Within DFT-PBEsol, a two-dimensional crystal of ordered Sn₀.₅Ge₀.₅Te₀.₅Se₀.₅ is found to have a mixing energy relative to isostructural SnGeSe₂ and SnGeTe₂ sheets of 12.51 meV atom⁻¹.
Within DFT-PBEsol, a two-dimensional crystal of ordered Sn₀.₅Ge₀.₅Te₀.₂₅Se₀.₇₅ is found to have a mixing energy relative to isostructural SnGeSe₂ and SnGeTe₂ sheets of 32.16 meV atom⁻¹.